monoclinic ScBi₂SbSe₆ (Cm), freestanding sheet, 2 ML | r2SCAN+D3(BJ) | cleavage energy E_cl 0.3 J/m²
monoclinic Cs₆K₄CuAgSb₄ (P2/m) | SevenNet-0 (machine-learned potential) | S-wave velocity of the polycrystalline material 1.306 km/s | Debye temperature (elastic) 124.1 K
monoclinic NaAg₁₁Sb₄O₁₆ (P2) | PBEsol+D3(BJ) (remark: doubtful: it includes the strain energy of another functional's geometry) | excess enthalpy over a mechanical mixture of P4122 Ag₃SbO₄ and P4122 Na₃SbO₄ -0.320 meV/atom
monoclinic TiNbGe₂Si₂ (100) surface (C2), 6.4 Å thick | r²SCAN | average nearest-neighbor distance 2.569 Å | vertical distance between the film's topmost and bottommost nuclei 4.685 Å | min. internuclear distance 2.514 Å
tetragonal MgLa₂SiO₆ (I4/m) | PBEsol+D3(BJ) | direction-averaged hole mass m_h (harmonic mean) 1.449 m0
orthorhombic FeNi₅ (010) surface (Cmmm), 15.6 Å thick | r²SCAN (remark: doubtful) | spin polarisation near the Fermi level -57.97 %
CaPb4TeSe4 (I4/m) | HSE06 | computed band-gap energy 1.5 eV
TaWCr2 (P4/mmm) | PBEsol | formation energy from the elements 0.0 eV/atom
tetragonal VNi₂Si₃ (P4̄m2) | LDA (remark: doubtful: it includes the strain energy of another functional's geometry) | formation energy from the elements -0.4 eV/atom
alpha-magnesium sesquicarbide (001) surface, 3.7 Å thick | r²SCAN | surface energy σ 1.1 J/m²
tetragonal Cs₂TlVSe₄ (100) surface (I4̄2m), 12.7 Å thick | r²SCAN | ionization potential 5.4 eV
Ti5Se4 (I4/m), Cd substituting for Ti (7-fold site), 1 in 15 | r2SCAN+SOC | mean density of states in a window of roughly ±0.4 eV centred on E_F 0.716 states/eV per atom